First-principles data

compound, symmetry, method, ΔE_f [eV atom⁻¹]
Sr2PI, R-3m, HSEsol, -1.60